DFT results

crystal	space group	method	elastic constant C$_{44}$ [GPa]
rhombohedral Sc$_2$ZnSnO$_6$	#146	SevenNet-0 (machine-learned potential)	50.92